First-principles data

Task: estimate the HSE03 result for Pt4CuAl3 (P2/m) (lattice fixed to that of Ag4CuAl3).
Answer: computed bandgap 0.0 eV

Q: What does HSE03 give for Ba2Ga3Al4Ge (P-4m2) (+1.5% (001) biaxial strain)?
A: The computed bandgap is 0.0 eV.

Task: estimate the rVV10 result for C18H16N2O4 (P-1).
Answer: computed bandgap 2.5 eV

Q: What does SOGGA give for Ga4NP2As (Cm) (-3% uniaxial strain parallel to [001])?
A: The computed bandgap is 0.0 eV.

Q: What does WC give for Cd4Sb2Te (I4/mmm)?
A: The computed bandgap is 0.0 eV.

Q: What does DFT-HSE06 give for Ba2Bi2O5 (Ima2) (-3% biaxial strain in the (001) plane)?
A: The computed bandgap is 2.4 eV.

Q: What does DFT-HSE06 give for SrCu4Sn2 (I4/mcm)?
A: The computed bandgap is 0.0 eV.

Task: estimate the vdW-DF-cx result for RhPdIn2 (P4/mmm) (initial structure: P4/mmm, variant 2).
Answer: computed bandgap 0.0 eV

Task: estimate the HSE06+D3 result for CO2 (P4_2/mnm) (pressurized to 4 GPa).
Answer: computed bandgap 8.5 eV

Task: estimate the DFT-r2SCAN result for Lu3ScO6 (R-3).
Answer: computed bandgap 4.8 eV

Task: estimate the GW (G0W0 from r²SCAN) result for SrSbS4 (P-1).
Answer: computed bandgap 1.8 eV

Task: estimate the DFT-r2SCAN result for Mg2HfAsO6 (R3).
Answer: computed bandgap 0.0 eV